Computed values

Ti<sub>2</sub>ZrHfO<sub>8</sub> (P422, tetragonal), -1.5% uniaxial strain along [110]
functional: SCAN
electron band mass: 3.35 m₀

TlNaCl<sub>3</sub> (Fm-3m, cubic)
functional: DFT-PBE
hole conductivity effective mass (directional harmonic mean): 0.582 m₀

TiPtSiGe (Pmc21), +3% biaxial strain in the (001) plane
functional: DFT (r2SCAN)
computed VBM–CBM gap: 0.00 eV

VPO<sub>3</sub>, 2D sheet
functional: hybrid DFT (HSE06)
remark: doubtful
electron affinity χ: 4.95 eV